Calculated properties

Calculations on a single molybdenum adatom at a close-packed step of Cu(100) with transition-state theory on r²SCAN+rVV10 (remark: this method missed its lab check on barriers; the adatom is metastable, as it's lower once it enters or rearranges the surface) yield a rate per path of hopping along the step's foot (25 °C) of 4.2e+07 s⁻¹, a rate per path of hopping along the step's foot (100 °C) of 3.8e+08 s⁻¹, a rate per path of hopping along the step's foot (250 °C) of 4.7e+09 s⁻¹ and a rate per path of hopping along the step's foot (400 °C) of 1.9e+10 s⁻¹.
Calculations on a single Ir adatom at an A-type step on Ir(111) with Al in every other edge site with transition-state theory on PBEsol with r²SCAN+rVV10's prefactor (remark: the same calculation in r2SCAN+rVV10 missed its lab check on barriers; the adatom is metastable, as it's lower once it enters or rearranges the surface; the added element's arrangement is assumed) yield a rate per path of hopping along the step's foot (25 °C) of 1e-11 s⁻¹, a rate per path of hopping along the step's foot (100 °C) of 5.1e-07 s⁻¹, a rate per path of hopping along the step's foot (250 °C) of 0.12 s⁻¹ and a rate per path of hopping along the step's foot (400 °C) of 110 s⁻¹.